Calculated properties

r²SCAN+D3(BJ)-ATM gives Nb3V8Mo [P3m1] a density of states within about 0.4 eV of the Fermi level of 0.818 states/eV per atom.
MS-PBEl predicts that La2Pt4SnSi3 [C222, #21] has a density of states within about 0.4 eV of the Fermi level of 0.499 states/eV per atom.
r²SCAN gives Sn incorporated on the Ga sublattice (site 3 of 3) in Ca2Zn3Ga4Si [C222, #21] (on 1 of 12 sublattice sites) a density of states within about 0.4 eV of the Fermi level of 0.247 states/eV per atom.
PBEsol predicts that MgScZr2C [P4/mmm, #123] has a density of states within about 0.4 eV of the Fermi level of 0.730 states/eV per atom.